Calculated properties

Q: What does mBJ give for KAlC2O6 (space group R-3)?
A: The calculated lowest direct bandgap is 7.342 eV.

Task: estimate the TM result for LiZn2GaO4 (space group I-42m).
Answer: calculated lowest direct bandgap 1.749 eV